Calculated properties

| formula | symmetry | method | formation energy per atom [eV per atom] |
|---|---|---|---|
| Bi2CoNiO6 | No. 15 | PBE+U | -1.39 |